We ran r2SCAN meta-GGA on Co5Zn2GeB2 (No. 127) and found that its density of electronic states at εF is 0.21 per eV per atom.

When Ta5Rh4Pd (No. 123) is calculated with r2SCAN meta-GGA, the bulk resistivity times mean free path along the axis where the product is largest is 10.6 ×10⁻¹⁶ Ω m².

When AgVF5 (No. 15) is calculated with r2SCAN+U, the c-axis electron effective mass is 13 mₑ.

When VMoGaC (P63mc) is calculated with r2SCAN meta-GGA, the size of the Mo NMR quadrupolar coupling CQ is 0.842 MHz, the highest zero-field quadrupole resonance frequency of the Mo nuclei is 0.253 MHz, the Ga-site Vzz is -12.6 ×10²¹ V/m², the quadrupole asymmetry parameter for gallium is 0.00, the size of the Ga NMR quadrupolar coupling CQ is 52.2 MHz and the highest zero-field quadrupole resonance frequency of the Ga nuclei is 26.1 MHz.